DFT results

[rev-vdW-DF2] reaction Pt(CH3)2(CO)2* → Pt(CH3)2(CO)* + CO* on Si-terminated PtSi(011) (axes b < a < c) precovered with 15.8 Si per nm², slab cell with a surface area of 1.58 nm² (remark: the surface itself rearranges; the search may have missed a lower arrangement of the layer): breaking Pt-C bond distance at the TS = 2.82 Å, rigid-slab imaginary frequency at the first-order saddle point, given as a positive number = 33 1/cm, net charge on the adsorbate at the saddle point (Bader partitioning) = -0.50 e, E_ZPE(TS) − E_ZPE(IS) = -0.07 eV